Cs2LiInBr6 (R-3m)
functional: r²SCAN+rVV10
ΔHf: -1.64 eV per atom

SrPdPtSi2 (I-4m2)
functional: DFT (r2SCAN)
ΔHf: -0.85 eV per atom

C10H7O5W (P-1)
functional: r²SCAN+rVV10
ΔHf: -0.37 eV per atom

UCe₂Tl₂Se₆ (#12)
functional: r²SCAN+rVV10
ΔHf: -1.53 eV per atom

CsMo₂O₁₃P₃ (#4)
functional: r²SCAN+U
ΔHf: -2.35 eV per atom

Cd₂HgCs₃F₉ (#164)
functional: DFT (r2SCAN)
ΔHf: -2.55 eV per atom

Al₃Zr₂Hf₂ (#191)
functional: DFT (r2SCAN)
ΔHf: -0.46 eV per atom

Sn₅Pb₂Ce₃ (#65)
functional: DFT (r2SCAN)
ΔHf: -0.60 eV per atom

Li4Sn3S8 (R-3m)
functional: DFT (r2SCAN)
ΔHf: -0.93 eV per atom

AuBaSi₃ (#107)
functional: DFT (r2SCAN)
ΔHf: -0.38 eV per atom

Ca2(SO4)2·H2O (C2)
functional: DFT (r2SCAN)
ΔHf: -2.11 eV per atom

Al₃Co₄Ge (#47)
functional: DFT (r2SCAN)
ΔHf: -0.40 eV per atom

Au6ZnSn2 (Cmmm)
functional: DFT (r2SCAN)
ΔHf: -0.03 eV per atom

SrAg2In2 (I4/mmm)
functional: DFT (r2SCAN)
ΔHf: -0.32 eV per atom

Sr₂BN₂I (#11)
functional: DFT (r2SCAN)
ΔHf: -1.49 eV per atom

Na5PaO5 (C2/m)
functional: DFT (r2SCAN)
ΔHf: -2.41 eV per atom